Calculated properties

Q: What does r2SCAN+rVV10 give for the etch step (*O)3Si(OCH3) + HF(g) + H2O(g) → (*O)2SiF(OCH3) + *OH + H2O(g) (HF breaking the Si-O back bond, with H2O as the proton's relay) on (101) surface of α-cristobalite SiO2 with a single-silanol density of 4.9 nm⁻² (A_cell = 1.63 nm²)?
A: The slab HOMO energy vs. vacuum before the reaction step is -7.68 eV, the slab LUMO energy vs. vacuum before the reaction step is -1.42 eV, the E_HOMO − E_vac of the slab (after the step, any gaseous product desorbed) is -7.78 eV and the lowest unoccupied energy level of the slab relative to vacuum after the reaction step and removal of any gaseous product is -1.30 eV.

Task: estimate the HSE06//r2SCAN+rVV10 result for Ge(100)-p(2×2) + 4.7 HCl/nm², adsorbed on the bare buckled-dimer surface (1.28 nm² slab cell) (remark: a rebuilt layer, which a real surface needn't reach; r2SCAN+rVV10 missed its lab check on level shifts).
Answer: slab VBM vs. vacuum -6.28 eV and LUMO level of the slab relative to vacuum -4.43 eV

Task: estimate the r2SCAN+rVV10 result for the etch step (*N)2(*NH)SiH + H2O(g) → (*N)2(*NH)Si(OH) + H2(g) (H2O replacing H) on (0001) face of beta-Si3N4 carrying 6.0 NH2 and 6.0 NH groups per square nanometer (A_cell = 1.50 nm²).
Answer: E_HOMO − E_vac of the slab (after the step, any gaseous product desorbed) -4.48 eV, lowest unoccupied energy level of the slab relative to vacuum after the reaction step and removal of any gaseous product -0.57 eV and Δμ per cell along the outward normal (final minus initial surface, any gaseous product removed) -0.13 e Å

Task: estimate the r2SCAN+rVV10 result for the etch step COF2(g) → COF (on 1 O and 1 Zr) + F (on 1 Zr) (COF2 breaking its C-F bond) on clean (-111) face of ZrO2 in the monoclinic phase (A_cell = 1.33 nm²).
Answer: slab HOMO energy vs. vacuum before the reaction step -6.88 eV, slab LUMO energy vs. vacuum before the reaction step -2.72 eV and out-of-plane dipole change per cell with the reaction products still adsorbed (relative to the surface before reaction, positive outwards) -0.38 e Å

Q: What does r2SCAN+rVV10 give for the reaction AsH2* + H* → AsH* + H2(g) (elimination from an adsorbed fragment; the group's H leaves with the other site's H) at two bonded surface atoms (Si-AsH2 and Si-H) on otherwise H-passivated Si(110) surface (A_cell = 1.25 nm²) (remark: its k-points omit Γ, so the gap may be too wide; the path's product lies well above the lowest)?
A: The energy of the slab's highest occupied state with respect to vacuum after reaction and desorption of any gaseous byproduct is -5.10 eV and the slab LUMO energy relative to vacuum after the reaction step (any gaseous product removed) is -4.10 eV.

Q: What does r2SCAN+rVV10 give for the etch step (*C)3SiH + HF(g) → (*C)2SiHF + *CH (HF breaking the Si-C back bond) on H-terminated 4H-SiC(0001) (one H per surface Si atom) (A_cell = 0.98 nm²) (remark: on the hexagonally stacked one of this polytype's two terraces)?
A: The slab HOMO energy vs. vacuum before the reaction step is -6.13 eV, the slab LUMO energy vs. vacuum before the reaction step is -3.29 eV and the transition-state shift in the cell's outward dipole moment, referenced to the surface before the step is -0.06 e Å.

Task: estimate the HSE06//r2SCAN+rVV10 result for the hydroxylated (0001) surface of α-Al2O3 (15.3 bridging OH per nm²) after OH-to-Cl exchange of 5.1 per nm² (1.37 nm² slab cell) (remark: a rebuilt layer, which a real surface needn't reach).
Answer: slab VBM vs. vacuum -8.67 eV and LUMO level of the slab relative to vacuum -2.73 eV

Task: estimate the r2SCAN+rVV10 result for an inhibitor layer of acetylacetone (enol) (bound by Hacac + OH* → C5H7O2* + H2O) on amorphous HfO2 film surface with an areal OH density of 6.7/nm² (lateral cell area 1.19 nm², 0.8 molecules per square nanometre) (remark: one patch of a glass that a learned potential made).
Answer: HOMO level of the slab relative to vacuum -4.82 eV and slab CBM vs. vacuum -2.14 eV

Q: What does r2SCAN+rVV10 give for the reaction F* + H* → HF(g) (recombinative desorption) at the two atoms of one dimer (Si-F and Ge-H) on otherwise clean Si(001)-2×1 (A_cell = 2.36 nm²) (remark: its k-points omit Γ, so the gap may be too wide)?
A: The slab HOMO energy vs. vacuum before reaction is -5.40 eV, the energy of the slab's lowest unoccupied state relative to the vacuum level before reaction is -4.77 eV and the energy of the slab's highest occupied state with respect to vacuum after reaction and desorption of any gaseous byproduct is -5.34 eV.

Task: estimate the r2SCAN+rVV10 result for the reaction N-AlMe(OiPr)* + N → N-Al(OiPr)(CH2)* + NH (hydrogen abstraction by a radical; following N-H* + AlMe2(OiPr) → N-AlMe(OiPr)* + CH4; the grafted Al is bonded to one N and one NH2 of the surface) on AlN(10-10) surface with one NH2 bonded to each topmost Al atom and one H to each topmost N atom (A_cell = 0.93 nm²).
Answer: slab HOMO energy vs. vacuum before reaction -5.24 eV, energy of the slab's lowest unoccupied state relative to the vacuum level before reaction -1.06 eV and Δμz per cell at the TS relative to the surface before reaction (z along the outward normal) -0.18 e Å